First-principles data

Formula & Case & Method & Remark & Result \\
\hline
the aqueous cleavage of the V-O bond of VO(OH)2-OVO(OH)2 (a cluster model of V2O5) by H3PO4 & 3 further explicit waters, etchant at 1 mol/L, a path on which the metal first binds the new group & r2SCAN-D4/SMD//B3LYP-D4 & this method missed its lab check; in ωB97M-V/SMD it lies below a neighboring minimum, so is no barrier from that side; includes the metal's uptake of water; the metal may hold too few waters; forms with a further bridge, which can be much lower, were left out & relative free energy of the second transition structure (H transfer) at 25 °C, with the sum of the isolated reactants set to zero 25.4 kJ/mol \\
Si–Ge bond cleavage in Si(GeH3)(OH)2-GeH3 (a cluster model of SiGe) by NH3 in aqueous solution & 3 additional explicit water molecules, 1 M etchant, associative mechanism & PBE0-D3(BJ)/SMD//B3LYP-D4 & this method missed its lab check; in ωB97M-V/SMD it lies below a neighboring minimum, so is no barrier from that side; the vibrations don't confirm a saddle & Gibbs energy of the Si–Ge cleavage transition state (TS2) at 25 °C measured from the reactants at infinite separation 71.2 kJ/mol \\
the aqueous cleavage of the Ge-Ge bond of GeH2(OH)-GeH3 (a cluster model of germanium) by water & 3 further explicit waters, in pure water, direct path with no adduct & r2SCAN-D4/SMD//B3LYP-D4 & this method missed its lab check; in ωB97M-V/SMD it lies below a neighboring minimum, so is no barrier from that side & relative free energy of the second transition structure (H transfer) at 25 °C, with the sum of the isolated reactants set to zero 112.8 kJ/mol \\
Si–O bond hydrolysis of Si(OCH2CH3)3-OCH2CH3 in water & extra explicit H2O: 3, medium: pure water, mechanism: associative & LC-ωPBE-D3(BJ)/SMD//B3LYP-D4 & this method missed its lab check; in ωB97M-V/SMD it lies below a neighboring minimum, so is no barrier from that side & Gibbs free energy change from the isolated reactants to the second transition state (involving 2 H transfers) at 25 °C 96.1 kJ/mol; G_rel of TS3 (breaking Si···O bond, 2 H transfers, zero at separated reactants, 25 °C) 96.3 kJ/mol \\
Si-O bond breaking by acid hydrolysis (H3O⁺, aqueous) in the SiF3-OSi(OSiH3)3 cluster model of SiO2 & 3 additional explicit water molecules, 1 M etchant, associative mechanism & PBE0-D3(BJ)/SMD//B3LYP-D4 & this method missed its lab check; in ωB97M-V/SMD it lies below a neighboring minimum, so is no barrier from that side; probably too high, as the hydronium must stay beside the bond & relative free energy of the second transition structure (H transfer) at 25 °C, with the sum of the isolated reactants set to zero 55.2 kJ/mol \\
Ga-P bond breaking by OH⁻(aq) in GaP modeled as a Ga(OH)2(H2O)-PH2 cluster & explicit solvation by 3 extra waters, 1 molar etchant, hydrolytic mechanism & ωB97M-V/SMD//B3LYP-D4 & this method missed its lab check; in ωB97M-V/SMD it lies below a neighboring minimum, so is no barrier from that side; includes the metal's uptake of water; the metal may hold too few waters & relative free energy of the second transition structure (H transfer) at 25 °C, with the sum of the isolated reactants set to zero 17.7 kJ/mol \\
the aqueous cleavage of the Si-N bond of Si(NHSiH3)(NH2)2-NHSiH3 (a cluster model of silicon nitride) by F⁻ & 3 further explicit waters, etchant at 1 mol/L, associative path & ωB97M-V/C-PCM//B3LYP-D4 & this method missed its lab check; in ωB97M-V/SMD it lies below a neighboring minimum, so is no barrier from that side & relative free energy of the second transition structure (H transfer) at 25 °C, with the sum of the isolated reactants set to zero 70.5 kJ/mol \\
HF2⁻-induced Si–Si bond breaking in water at a SiF2-Si edge position of the H-passivated Si10 cage mimicking Si(100) & 3 additional explicit water molecules, 1 M etchant, associative mechanism & r2SCAN-D4/SMD//B3LYP-D4 & this method missed its lab check; no saddle was found, so a constrained structure stands in for it & ΔG‡ of TS2 (Si–Si scission, 25 °C) measured from the separated reactants 40.7 kJ/mol \\
cleavage of the Si–O bond in Si(CH3)(OH)2-OSiH3, a molecular model of low-k organosilicate glass, by aqueous HCl & 3 extra explicit H2O, [preassociated etchant] = 1 M, associative mechanism & PBE0-D3(BJ)/SMD//B3LYP-D4 & this method missed its lab check; in ωB97M-V/SMD it lies below a neighboring minimum, so is no barrier from that side & Gibbs energy of the Si–O cleavage transition state (TS2) at 25 °C measured from the reactants at infinite separation 87.9 kJ/mol \\
NH3-mediated Ga–As bond hydrolysis in Ga(OH)2(H2O)–AsH2 (GaAs cluster model) in water & explicit solvation by 3 extra waters, 1 molar etchant, hydrolytic mechanism & ωB97M-V/C-PCM//B3LYP-D4 & this method missed its lab check; in ωB97M-V/SMD it lies below a neighboring minimum, so is no barrier from that side; includes the metal's uptake of water; the metal may hold too few waters & Gibbs energy of the Ga–As cleavage transition state (TS2) at 25 °C measured from the reactants at infinite separation 36.8 kJ/mol \\
the aqueous oxidation of the Si-C bond of Si(OH)3-CH2SiH3 (a cluster model of SiC or SiCO) by H2SO5 & 3 further explicit waters, etchant at 1 mol/L, its parts already together, multistep oxidation & ωB97M-V/SMD//B3LYP-D4 & this method missed its lab check; probably too high, as this functional overestimates saddles with a long O-O bond & Gibbs energy of the second transition state relative to the separated reactants (C-O forms, Si-C breaks, O-O breaks and H transfer, 25 °C) 148.5 kJ/mol \\
HF-assisted hydrolysis of the Si–H bond of the silicon cluster model Si(SiH3)3-H in aqueous solution & 3 additional explicit water molecules, 1 M etchant, associative mechanism & DLPNO-CCSD(T)/CBS//B3LYP-D4 plus ωB97M-V/SMD solvation & this method missed its lab check; in ωB97M-V/SMD it lies below a neighboring minimum, so is no barrier from that side & ΔG(TS2, Si–H cleavage + H transfer) vs. separated reactants at 25 °C 140.8 kJ/mol \\
Si-N bond breaking in silicon nitride (modeled by the cluster Si(NH2)3-NH2) by an aqueous etchant of HF plus H3PO4 & 3 extra explicit H2O, [preassociated etchant] = 1 M, associative mechanism & ωB97M-V/SMD//B3LYP-D4 & this method missed its lab check; in ωB97M-V/SMD it lies below a neighboring minimum, so is no barrier from that side & relative free energy of the second transition structure (H transfer) at 25 °C, with the sum of the isolated reactants set to zero -86.0 kJ/mol \\
wet-etch reaction in which aqueous H3O⁺ hydrolyzes the Si-N bond of SiH(NH2)2-NHSiH3 (a molecular model of polysilazane or H-rich nitride) & 3 additional explicit water molecules, 1 M etchant, associative mechanism & LC-ωPBE-D3(BJ)/SMD//B3LYP-D4 & this method missed its lab check; in ωB97M-V/SMD it lies below a neighboring minimum, so is no barrier from that side & relative free energy of the second transition structure (H transfer) at 25 °C, with the sum of the isolated reactants set to zero -22.4 kJ/mol; Gibbs free energy of TS3 (2 H transfers) relative to the separated reactants at 25 °C -14.8 kJ/mol \\
the aqueous cleavage of the Ge-O bond of Ge(OH)2F-OSiH3 (a cluster model of SiGe's oxide) by HCl & 3 further explicit waters, etchant at 1 mol/L, its parts already together, associative path & r2SCAN-D4/SMD//B3LYP-D4 & this method missed its lab check; in ωB97M-V/SMD it lies below a neighboring minimum, so is no barrier from that side & relative free energy of the second transition structure (H transfer) at 25 °C, with the sum of the isolated reactants set to zero 12.5 kJ/mol \\
hydrolytic Si–N scission by the acid H3O⁺(aq) in a Si(OH)3-NH2 cluster representing silicon nitride & 4 additional explicit water molecules, 1 M etchant, associative mechanism & DLPNO-CCSD(T)/CBS//B3LYP-D4 plus ωB97M-V/SMD solvation & this method missed its lab check; in ωB97M-V/SMD it lies below a neighboring minimum, so is no barrier from that side & relative free energy of the second transition structure (H transfer) at 25 °C, with the sum of the isolated reactants set to zero -11.2 kJ/mol \\